Calculated properties

Task: estimate the r2SCAN+rVV10 result for tetragonal SnPtMn2 [I-4m2].
Answer: total magnetic moment per atom 0.02 Bohr magnetons per atom

Task: estimate the r²SCAN result for AuEuGe [P63/mmc].
Answer: bulk modulus K 65 GPa

Q: What does r²SCAN give for lithium aluminum disulfide (LiAlS2) [P43212]?
A: The mass per unit volume is 1.99 g cm⁻³ and the E_coh is 4.21 eV/atom.

Task: estimate the r²SCAN result for Fe11CoPt4 [P-4m2].
Answer: total magnetic moment per atom 2.27 Bohr magnetons per atom

Task: estimate the a learned potential, on a structure that the potential relaxed and DFT didn't result for AlCoSi [Pnma].
Answer: mean atomic volume of the structure optimised with a machine-learned potential and not with DFT 13.18 A^3/atom, MLFF formation energy E_form of the MLFF-optimised structure without DFT re-optimisation -0.428 eV/atom and ML-potential decomposition energy (negative if stable, structure relaxed by the potential and not by DFT) 22 meV/atom

Task: estimate the r²SCAN result for Li3BeO(PO4) [P21].
Answer: total magnetic moment per atom 0.00 Bohr magnetons per atom

Q: What does HSE06 give for BaRaPo2 [R-3m]?
A: The computed direct gap Eg^dir is 2.36 eV.

Task: estimate the r²SCAN result for Ga3CuIr2Th3 [P-62m].
Answer: G 53 GPa and modulus of elasticity 139 GPa

Q: What does r²SCAN give for U4C2N [R-3m]?
A: The maximum atomic magnetic moment μ_max is 1.57 Bohr magnetons, the Js is 0.00 T, the absolute value of the spin polarization at EF is 0.0 % and the E(lowest non-FM order) − E(FM) is -11 meV per magnetic atom.

Task: estimate the GGA-PBE result for CuSbF7 [Imma].
Answer: mass per unit volume 3.30 g cm⁻³, energy relative to competing phases -20 meV/atom and E_coh 3.59 eV/atom

Task: estimate the r²SCAN result for strontium zinc tungstate (Sr2ZnWO6) [P21/c].
Answer: total magnetic moment per atom 0.00 Bohr magnetons per atom

Task: estimate the r²SCAN result for Ta8Li8OS15 [Cm].
Answer: G 62.8 GPa and modulus of elasticity 153 GPa

Q: What does GGA-PBE give for zinc-blende aluminum antimonide?
A: The total magnetic moment per atom is 0.00 Bohr magnetons per atom.

Q: What does r²SCAN give for KFe2P2 [I4/mmm]?
A: The V/N is 19.6 A^3/atom.

Task: estimate the r2SCAN+U+rVV10 result for TlMnO2(OH)·H2O [C2].
Answer: V/N 11.4 A^3/atom

Task: estimate the r²SCAN result for PaBaOF5 [C2].
Answer: computed VBM–CBM gap 3.82 eV